Relaxed structures from a DFT study of Au on W's site at the 1/2⟨111⟩ 71° mixed dislocation in W (Im-3m)

They can include metastable forms and reference structures, such as a clean host or a free molecule. Learned potentials proposed many of the starting structures, and made any amorphous part.

The defect in the dipole's cell (AuW608), relaxed in PBEsol with the first 420 atoms held:
609
Lattice="37.532 0 -0.4553 1.2473 31.2353 0.4388 0 0 8.1959" pbc="T T T"
W 36.922 8.81 -0.157
W 33.022 10.916 -0.154
W 36.726 13.341 -0.213
W 29.279 4.149 -0.1
W 21.42 4.219 -0.142
W 37.208 4.397 -0.07
W 25.363 6.362 -0.116
W 33.159 6.452 -0.11
W 17.566 6.561 -0.118
W 29.231 8.595 -0.12
W 21.526 8.669 -0.101
W 25.385 10.83 -0.106
W 17.797 11.057 -0.054
W 29.192 13.066 -0.135
W 21.614 13.177 -0.065
W 37.399 0.061 0.01
W 13.908 8.953 -0.039
W 6.756 9.249 0.12
W 10.371 11.446 0.058
W 6.653 13.708 0.131
W 2.994 11.273 0.212
W 3.523 6.744 0.343
W 3.838 2.419 0.469
W 7.911 0.322 0.568
W 7.907 4.784 0.565
W 15.943 0.062 0.672
W 20.04 2.066 0.737
W 11.978 2.424 0.666
W 35.546 11.012 0.735
W 24.043 4.155 0.781
W 31.907 4.207 0.823
W 16.131 4.413 0.751
W 27.957 6.356 0.797
W 20.171 6.474 0.792
W 35.771 6.537 0.798
W 12.288 6.76 0.789
W 24.091 8.611 0.802
W 31.803 8.641 0.783
W 16.423 8.842 0.838
W 27.934 10.818 0.79
W 20.313 10.959 0.836
W 24.13 13.098 0.822
W 31.718 13.124 0.751
W 35.968 2.169 0.872
W 12.826 11.303 0.92
W 16.62 13.393 0.892
W 20.399 15.504 0.876
W 16.709 17.959 0.935
W 9.076 9.259 1.008
W 9.16 13.718 0.997
W 12.926 15.843 0.955
W 9.161 18.182 1.005
W 5.337 20.39 1.029
W 12.977 20.359 0.983
W 16.852 22.491 0.982
W 9.16 22.655 1.008
W 13.052 24.835 1.013
W 5.264 24.85 1.003
W 17.036 26.93 1.043
W 9.16 27.111 1.008
W 5.193 29.272 0.968
W 13.122 29.267 1.047
W 5.451 11.428 1.072
W 1.678 13.475 1.123
W 5.385 15.907 1.051
W 1.591 18.018 1.079
W 1.912 8.925 1.174
W 2.36 4.516 1.311
W 6.277 6.861 1.318
W 2.561 0.18 1.399
W 6.558 2.53 1.437
W 10.575 0.283 1.526
W 14.682 2.297 1.61
W 10.719 4.663 1.593
W 34.229 13.221 1.635
W 37.92 15.684 1.569
W 26.66 4.128 1.707
W 18.784 4.309 1.671
W 34.549 4.293 1.742
W 22.768 6.404 1.702
W 30.556 6.389 1.712
W 14.949 6.658 1.708
W 26.66 8.584 1.707
W 18.968 8.748 1.732
W 34.368 8.715 1.682
W 30.483 10.849 1.685
W 22.843 10.88 1.731
W 26.659 13.057 1.709
W 11.452 9.096 1.848
W 15.3 11.17 1.795
W 19.111 13.28 1.779
W 22.894 15.396 1.759
W 15.421 15.735 1.838
W 19.2 17.846 1.822
W 7.911 11.514 1.931
W 11.654 13.638 1.864
W 7.902 15.95 1.929
W 11.69 18.141 1.892
W 15.507 20.279 1.878
W 7.886 20.421 1.924
W 4.017 22.598 1.932
W 11.729 22.629 1.912
W 15.649 24.765 1.923
W 7.863 24.883 1.917
W 3.912 27.032 1.891
W 11.777 27.084 1.933
W 7.839 29.327 1.903
W 4.376 9.074 2.019
W 4.16 13.613 1.998
W 4.102 18.114 1.963
W 15.78 29.173 1.978
W 19.877 31.177 2.043
W 0.517 11.131 2.072
W 0.861 6.637 2.158
W 5.245 0.282 2.342
W 1.129 2.289 2.257
W 5.096 4.655 2.27
W 9.261 2.533 2.429
W 13.256 0.18 2.469
W 17.369 2.176 2.541
W 9.531 6.867 2.54
W 36.726 13.341 2.519
W 29.279 4.149 2.632
W 21.42 4.219 2.59
W 13.451 4.529 2.555
W 25.363 6.362 2.616
W 33.159 6.452 2.622
W 17.566 6.561 2.614
W 29.231 8.595 2.612
W 21.526 8.669 2.631
W 36.922 8.81 2.575
W 25.385 10.83 2.626
W 33.022 10.916 2.578
W 29.192 13.066 2.597
W 37.399 0.061 2.742
W 37.208 4.397 2.662
W 13.908 8.953 2.693
W 17.797 11.057 2.678
W 21.614 13.177 2.667
W 14.137 13.515 2.74
W 17.91 15.619 2.723
W 10.371 11.446 2.79
W 10.42 15.925 2.807
W 14.206 18.062 2.78
W 6.628 18.173 2.849
W 18.023 20.182 2.768
W 10.435 20.409 2.82
W 6.588 22.644 2.835
W 14.294 22.57 2.815
W 18.254 24.677 2.832
W 10.456 24.877 2.831
W 6.541 27.09 2.815
W 2.529 29.18 2.769
W 10.478 29.326 2.844
W 6.756 9.249 2.852
W 2.994 11.273 2.944
W 6.653 13.708 2.863
W 2.88 15.809 2.904
W 2.798 20.323 2.869
W 14.401 27.02 2.856
W 18.451 29.062 2.905
W 3.523 6.744 3.075
W 3.838 2.419 3.201
W 7.911 0.322 3.3
W 7.907 4.784 3.297
W 15.943 0.062 3.404
W 11.978 2.424 3.398
W 20.04 2.066 3.469
W 24.043 4.155 3.513
W 16.131 4.413 3.483
W 27.957 6.356 3.529
W 20.171 6.474 3.524
W 35.771 6.537 3.53
W 12.288 6.76 3.521
W 24.091 8.611 3.534
W 31.803 8.641 3.515
W 27.934 10.818 3.522
W 35.546 11.012 3.467
W 31.718 13.124 3.483
W 35.968 2.169 3.604
W 31.907 4.207 3.555
W 16.423 8.842 3.57
W 20.313 10.959 3.568
W 24.13 13.098 3.554
W 16.62 13.393 3.624
W 20.399 15.504 3.608
W 9.076 9.259 3.741
W 12.826 11.303 3.652
W 9.16 13.718 3.729
W 12.926 15.843 3.687
W 16.709 17.959 3.667
W 9.161 18.182 3.737
W 12.977 20.359 3.715
W 16.852 22.491 3.714
W 9.16 22.655 3.74
W 13.052 24.835 3.745
W 5.264 24.85 3.735
W 9.16 27.111 3.74
W 5.193 29.272 3.7
W 5.451 11.428 3.804
W 5.385 15.907 3.783
W 1.591 18.018 3.811
W 5.337 20.39 3.761
W 17.036 26.93 3.775
W 13.122 29.267 3.779
W 1.912 8.925 3.906
W 1.678 13.475 3.855
W 2.36 4.516 4.043
W 6.277 6.861 4.05
W 2.561 0.18 4.131
W 6.558 2.53 4.169
W 10.576 0.283 4.258
W 14.682 2.297 4.342
W 10.719 4.663 4.325
W 37.92 15.684 4.301
W 26.66 4.128 4.439
W 18.784 4.309 4.403
W 22.768 6.404 4.434
W 30.556 6.389 4.444
W 14.949 6.658 4.44
W 26.66 8.584 4.439
W 34.368 8.715 4.414
W 30.483 10.849 4.417
W 26.659 13.057 4.441
W 34.229 13.221 4.367
W 34.549 4.293 4.474
W 18.968 8.748 4.464
W 22.843 10.88 4.463
W 15.3 11.17 4.526
W 19.111 13.28 4.511
W 22.894 15.396 4.491
W 11.452 9.096 4.58
W 11.655 13.638 4.596
W 15.421 15.735 4.57
W 19.2 17.846 4.554
W 11.69 18.141 4.624
W 15.507 20.279 4.61
W 11.729 22.629 4.644
W 7.863 24.883 4.649
W 3.912 27.032 4.623
W 7.839 29.327 4.635
W 7.911 11.514 4.663
W 4.16 13.613 4.73
W 7.902 15.95 4.661
W 4.102 18.114 4.695
W 7.886 20.421 4.656
W 4.017 22.598 4.664
W 15.649 24.765 4.655
W 11.777 27.084 4.665
W 15.78 29.173 4.71
W 4.376 9.074 4.751
W 0.517 11.131 4.804
W 19.877 31.177 4.775
W 0.861 6.637 4.89
W 1.129 2.289 4.989
W 5.096 4.655 5.002
W 5.245 0.282 5.074
W 13.256 0.18 5.201
W 9.261 2.533 5.161
W 17.369 2.176 5.273
W 21.42 4.219 5.322
W 13.451 4.529 5.287
W 25.363 6.362 5.348
W 17.566 6.561 5.346
W 9.53 6.866 5.272
W 29.231 8.595 5.344
W 36.922 8.81 5.307
W 33.022 10.916 5.31
W 29.192 13.066 5.329
W 36.726 13.341 5.251
W 29.279 4.149 5.364
W 37.207 4.397 5.394
W 33.159 6.452 5.354
W 21.526 8.669 5.363
W 13.908 8.953 5.425
W 25.385 10.83 5.358
W 17.797 11.057 5.41
W 21.614 13.177 5.399
W 37.399 0.061 5.474
W 10.371 11.446 5.522
W 14.137 13.515 5.472
W 17.91 15.619 5.455
W 10.42 15.925 5.539
W 14.206 18.062 5.511
W 18.023 20.182 5.5
W 14.294 22.57 5.547
W 6.541 27.09 5.547
W 2.529 29.18 5.501
W 6.756 9.249 5.584
W 6.653 13.708 5.595
W 2.88 15.809 5.636
W 6.628 18.173 5.581
W 2.798 20.323 5.601
W 10.435 20.409 5.552
W 6.588 22.644 5.567
W 18.254 24.677 5.564
W 10.456 24.877 5.563
W 14.401 27.02 5.588
W 18.451 29.062 5.637
W 10.478 29.326 5.576
W 2.994 11.273 5.676
W 3.523 6.744 5.807
W 3.838 2.419 5.933
W 7.911 0.322 6.032
W 7.907 4.784 6.029
W 15.943 0.062 6.136
W 11.978 2.424 6.13
W 20.04 2.066 6.201
W 24.043 4.155 6.245
W 16.131 4.413 6.215
W 31.803 8.641 6.246
W 35.546 11.012 6.199
W 31.718 13.124 6.215
W 35.968 2.169 6.336
W 31.907 4.207 6.287
W 27.957 6.356 6.261
W 20.171 6.474 6.256
W 35.771 6.537 6.262
W 12.288 6.76 6.253
W 24.091 8.611 6.266
W 16.423 8.842 6.302
W 27.934 10.818 6.254
W 20.313 10.959 6.3
W 24.13 13.098 6.286
W 20.399 15.504 6.34
W 12.826 11.303 6.384
W 16.62 13.393 6.356
W 12.926 15.843 6.419
W 16.709 17.959 6.399
W 12.977 20.359 6.447
W 16.852 22.491 6.446
W 5.193 29.272 6.432
W 9.076 9.26 6.472
W 5.451 11.428 6.536
W 9.16 13.718 6.46
W 5.385 15.907 6.515
W 1.591 18.018 6.543
W 9.161 18.182 6.469
W 5.337 20.39 6.493
W 9.16 22.655 6.472
W 13.052 24.835 6.477
W 5.264 24.85 6.467
W 17.036 26.93 6.507
W 9.16 27.111 6.472
W 13.122 29.267 6.511
W 1.912 8.925 6.638
W 1.678 13.475 6.587
W 2.36 4.516 6.775
W 6.277 6.861 6.782
W 2.561 0.18 6.863
W 6.558 2.53 6.901
W 10.575 0.283 6.99
W 37.92 15.684 7.033
W 14.682 2.297 7.074
W 18.784 4.309 7.135
W 10.719 4.663 7.057
W 34.368 8.715 7.146
W 30.483 10.849 7.149
W 34.229 13.221 7.099
W 26.66 4.128 7.171
W 34.549 4.293 7.206
W 22.768 6.404 7.166
W 30.556 6.389 7.176
W 14.949 6.658 7.172
W 26.66 8.584 7.171
W 18.968 8.748 7.196
W 22.843 10.88 7.195
W 26.659 13.057 7.173
W 19.111 13.28 7.243
W 22.894 15.396 7.223
W 11.452 9.096 7.312
W 15.3 11.17 7.259
W 11.654 13.638 7.328
W 15.421 15.735 7.302
W 19.2 17.846 7.286
W 15.507 20.279 7.342
W 7.911 11.514 7.395
W 7.902 15.95 7.393
W 4.102 18.114 7.427
W 11.69 18.141 7.356
W 7.886 20.421 7.388
W 4.017 22.598 7.396
W 11.729 22.629 7.376
W 15.649 24.765 7.387
W 7.863 24.883 7.381
W 3.912 27.032 7.355
W 11.777 27.084 7.397
W 15.78 29.173 7.442
W 7.839 29.327 7.367
W 4.376 9.074 7.483
W 0.517 11.131 7.536
W 4.16 13.613 7.462
W 19.877 31.177 7.507
W 0.861 6.637 7.622
W 1.129 2.289 7.721
W 5.096 4.655 7.734
W 5.245 0.282 7.806
W 13.256 0.18 7.933
W 9.261 2.532 7.893
W 17.369 2.176 8.005
W 13.451 4.529 8.019
W 9.531 6.866 8.004
W 14.137 13.515 8.204
W 17.91 15.619 8.187
W 14.206 18.062 8.244
W 18.023 20.182 8.232
W 2.529 29.18 8.234
W 10.42 15.925 8.271
W 6.628 18.173 8.313
W 2.798 20.323 8.333
W 10.435 20.409 8.284
W 6.588 22.644 8.299
W 14.294 22.57 8.279
W 18.254 24.677 8.296
W 10.456 24.877 8.295
W 14.401 27.02 8.32
W 6.541 27.09 8.279
W 10.478 29.326 8.308
W 2.88 15.809 8.368
W 18.451 29.062 8.369
W 25.343 1.914 -0.13
W 33.286 2.054 -0.055
W 26.157 24.359 0.132
W 22.353 26.718 0.157
W 22.559 31.064 0.244
W 26.536 28.716 0.276
W 30.699 26.517 0.434
W 30.568 30.943 0.37
W 34.974 24.596 0.548
W 34.681 28.942 0.455
W 35.313 20.1 0.642
W 35.434 15.55 0.69
W 31.664 17.621 0.719
W 31.474 22.165 0.702
W 27.981 1.909 0.81
W 27.919 15.291 0.786
W 27.924 19.738 0.784
W 24.17 17.607 0.851
W 20.523 20.069 0.921
W 24.383 22.148 0.88
W 1.456 22.524 1.033
W 20.86 24.58 1.005
W 1.27 26.947 0.972
W 25.064 26.591 1.114
W 21.13 28.947 1.103
W 25.238 30.965 1.187
Au 28.861 24.342 1.286
W 29.252 28.69 1.272
W 33.251 31.049 1.312
W 33.452 26.708 1.398
W 37.38 29.069 1.385
W 37.811 20.224 1.524
W 33.929 22.299 1.539
W 37.585 24.702 1.461
W 34.147 17.756 1.59
W 30.382 19.812 1.647
W 22.697 1.975 1.665
W 30.624 1.962 1.745
W 30.435 15.331 1.664
W 26.664 17.529 1.719
W 26.779 22.003 1.713
W 23.002 19.941 1.798
W 19.398 22.395 1.877
W 23.504 24.481 1.924
W 19.683 26.827 1.962
W 23.826 28.828 2.046
W 27.906 30.917 2.142
W 27.809 26.577 2.189
W 31.965 28.8 2.239
W 35.948 31.174 2.248
W 36.14 26.84 2.326
W 36.44 22.425 2.415
W 32.315 24.471 2.367
W 32.941 15.425 2.542
W 36.63 17.892 2.472
W 32.843 19.947 2.506
W 25.342 1.916 2.602
W 25.401 15.318 2.639
W 29.171 17.534 2.584
W 29.137 21.995 2.61
W 33.286 2.055 2.676
W 21.687 17.726 2.706
W 25.462 19.808 2.659
W 21.915 22.287 2.757
W 2.662 24.788 2.823
W 26.225 24.396 2.901
W 22.351 26.716 2.889
W 26.529 28.733 3.023
W 22.557 31.066 2.976
W 30.698 26.537 3.143
W 30.57 30.946 3.101
W 34.682 28.943 3.185
W 34.958 24.599 3.279
W 35.434 15.551 3.422
W 35.316 20.098 3.376
W 31.494 22.134 3.437
W 27.98 1.907 3.542
W 27.918 15.29 3.518
W 31.665 17.619 3.451
W 27.922 19.735 3.514
W 24.17 17.608 3.584
W 24.382 22.156 3.608
W 20.524 20.07 3.653
W 20.862 24.58 3.737
W 1.272 26.947 3.703
W 1.457 22.524 3.764
W 21.13 28.947 3.835
W 25.062 26.595 3.851
W 25.235 30.969 3.923
W 29.258 28.705 4.013
W 33.251 31.049 4.045
W 29.57 24.327 4.112
W 33.455 26.716 4.127
W 37.38 29.069 4.117
W 37.587 24.702 4.191
W 34.148 17.754 4.324
W 37.811 20.225 4.256
W 33.933 22.298 4.275
W 22.697 1.975 4.398
W 30.436 15.331 4.396
W 30.385 19.801 4.379
W 26.768 22.001 4.437
W 30.623 1.962 4.478
W 26.664 17.529 4.451
W 23.001 19.941 4.529
W 19.398 22.395 4.609
W 23.511 24.483 4.652
W 19.683 26.828 4.694
W 23.826 28.829 4.78
W 27.9 26.439 4.883
W 27.905 30.913 4.876
W 31.967 28.798 4.969
W 35.948 31.174 4.98
W 36.446 22.427 5.148
W 32.318 24.481 5.086
W 36.143 26.838 5.057
W 36.631 17.893 5.205
W 32.841 19.951 5.239
W 25.343 1.915 5.335
W 32.941 15.426 5.275
W 29.168 17.53 5.317
W 29.097 21.977 5.332
W 33.286 2.054 5.408
W 25.401 15.318 5.371
W 21.687 17.726 5.438
W 25.461 19.807 5.391
W 21.914 22.286 5.489
W 26.225 24.373 5.613
W 2.662 24.788 5.555
W 22.352 26.717 5.62
W 26.55 28.704 5.75
W 22.558 31.064 5.708
W 30.571 30.948 5.836
W 30.727 26.564 5.889
W 34.684 28.945 5.918
W 34.968 24.598 6.013
W 35.314 20.099 6.109
W 27.919 15.291 6.25
W 35.433 15.551 6.154
W 31.666 17.62 6.184
W 31.473 22.155 6.166
W 27.98 1.908 6.274
W 24.17 17.607 6.316
W 27.921 19.733 6.251
W 24.38 22.154 6.341
W 20.524 20.07 6.385
W 1.27 26.947 6.435
W 1.456 22.524 6.496
W 20.862 24.58 6.468
W 25.073 26.59 6.575
W 21.13 28.947 6.567
W 29.247 28.689 6.738
W 25.238 30.964 6.651
W 29.635 24.363 6.834
W 37.38 29.07 6.849
W 33.25 31.047 6.777
W 37.587 24.702 6.923
W 33.459 26.711 6.859
W 37.812 20.224 6.988
W 33.933 22.302 6.999
W 22.697 1.975 7.13
W 30.435 15.331 7.128
W 34.148 17.756 7.057
W 30.382 19.801 7.108
W 30.624 1.962 7.21
W 26.664 17.527 7.183
W 26.764 21.992 7.17
W 23.002 19.941 7.261
W 19.398 22.395 7.341
W 23.493 24.482 7.384
W 19.682 26.827 7.426
W 23.829 28.826 7.508
W 27.877 26.449 7.602
W 27.906 30.911 7.607
W 31.965 28.796 7.708
W 35.948 31.175 7.712
W 32.339 24.476 7.828
W 36.144 26.84 7.79
W 36.63 17.893 7.937
W 36.442 22.425 7.88
W 32.94 15.427 8.007
W 32.833 19.966 7.969
W 25.401 15.317 8.104
W 29.169 17.532 8.05
W 25.462 19.806 8.124
W 29.095 21.994 8.051
W 21.687 17.726 8.17
W 21.916 22.286 8.223
W 2.661 24.788 8.287
